Q: What does r2SCAN + spin-orbit coupling give for conduction electrons in Zn7P10 (No. 43)?
A: The Seebeck coefficient at 300 K and a carrier concentration of 1e+21 cm⁻³ is -43 μV K⁻¹.

Task: estimate the r2SCAN + spin-orbit coupling result for holes in CaZnGe (P63/mmc) (remark: The undoped crystal's own electrons and holes change the coefficient by 10 μV/K or more up to 10²⁰ per cm³ at 300 K, up to 10²⁰ at 600 K and up to 10²⁰ at 900 K, and the second set's often at heavier doping and lower temperature too. Those values, of which some even have their sign reversed, hang on the overlap, and on giving electrons and holes the same relaxation time. r2SCAN can close a real gap. HSE06 gives these bands no gap).
Answer: Seebeck coefficient at 900 K and a carrier concentration of 1e+20 cm⁻³ -8 μV K⁻¹